Compound; Symmetry; Theory; Remark; Formation enthalpy [eV atom⁻¹]
ScAg4Al; F-43m; SCAN; doubtful: it includes the strain energy of another functional's geometry; -0.10
ordered Hf0.5Zr0.5Si2C3; Cm, #8; optB88-vdW; doubtful: it includes the strain energy of another functional's geometry; -0.14
YZnPS; R-3m, #166; HSE06+D3(BJ); -; -1.41
LaNbSe4; P2/c, #13; WC; doubtful: it includes the strain energy of another functional's geometry; -1.19
ordered Ti3Mo1.5W0.5Al; I4mm, #107; DFT-r2SCAN; -; -0.22
PbSnO3; Pnma, #62; DFT-HSE06; -; -1.36
TaMoCuPt; Pmmm, #47; PET-OMAD-S (machine-learned potential); -; -0.23
Sc2RuNi; Fm-3m, #225; DFT-HSE06; doubtful: it includes the strain energy of another functional's geometry; -0.68